Calculations on W2NbC3 (P-3m1) with MACE-MPA-0 (machine-learned potential) yield a lowest optical phonon at the zone centre (negative if imaginary) of -56.81 cm⁻¹.
Calculations on a freestanding sheet of stannous selenide with MACE-MPA-0 (machine-learned potential) yield a lowest optical phonon at the zone centre (negative if imaginary) of 42.91 cm⁻¹.
With rigid-ion Morse (force field), we obtain for orthorhombic tridymite (silicon(IV) oxide) (C222<sub>1</sub>) a lowest optical phonon at the zone centre (negative if imaginary) of 33.30 cm⁻¹.
Calculations on a sheet of ScSbSeTe2 (+4% biaxial strain in its plane) with PBEsol yield a lowest optical phonon at the zone centre (negative if imaginary) of 50.42 cm⁻¹.
Calculations on CrIr<sub>3</sub> intermetallic (Pm-3m) with PBE yield a lowest optical phonon at the zone centre (negative if imaginary) of 122.4 cm⁻¹.
With PBE, we obtain for GeTiO4 (Cmmm) a lowest optical phonon at the zone centre (negative if imaginary) of 66.51 cm⁻¹.
With LDA, we obtain for B<sub>2</sub>NP (R3m) ((0001) biaxial strain, ε = -2.4%) a lowest optical phonon at the zone centre (negative if imaginary) of 294.9 cm⁻¹.
With PBEsol, we obtain for yttrium orthoborate (Pm-3m) a lowest optical phonon at the zone centre (negative if imaginary) of -624.3 cm⁻¹.
Calculations on B<sub>4</sub>NPAs<sub>2</sub> (Pmm2) with GFN1-xTB (tight binding) yield a lowest optical phonon at the zone centre (negative if imaginary) of -321.4 cm⁻¹.
Calculations on TiTaNbCo<sub>9</sub> intermetallic (P4mm) with MACE-MPA-0 (machine-learned potential) yield a lowest optical phonon at the zone centre (negative if imaginary) of 96.96 cm⁻¹.
With MACE-MPA-0 (machine-learned potential), we obtain for the scandium indium gallium nitride Sc<sub>4</sub>InGaN<sub>6</sub> (Pm) a lowest optical phonon at the zone centre (negative if imaginary) of 93.39 cm⁻¹.
Calculations on cobalt(II,III) sulfide (Fd-3m) ((001) biaxial strain, ε = +1.5%) with PBEsol yield a lowest optical phonon at the zone centre (negative if imaginary) of 99.75 cm⁻¹.
Calculations on a sheet of FeSe (+0.5% biaxial strain in its plane) with LDA (remark: doubtful) yield a lowest optical phonon at the zone centre (negative if imaginary) of 150.1 cm⁻¹.
With EAM (force field), we obtain for FeNi2 (I4/mmm) a lowest optical phonon at the zone centre (negative if imaginary) of 247.6 cm⁻¹.
With PBE+D3(BJ), we obtain for 1T-HfS2 (P-3m1) (-1.2% biaxial strain in the (0001) plane) a lowest optical phonon at the zone centre (negative if imaginary) of 153.9 cm⁻¹, a mean electronic relative permittivity of 9.455 and a long-wavelength refractive index (mean over directions) of 3.075. In experiments on unstrained HfS2 (P-3m1), the electronic permittivity is 6.2 (in the basal plane, infrared reflectivity) and the refractive index is 2.49.
With PBE, we obtain for the sodium cadmium silicide Na<sub>2</sub>CdSi (F-43m) a lowest optical phonon at the zone centre (negative if imaginary) of 125.8 cm⁻¹.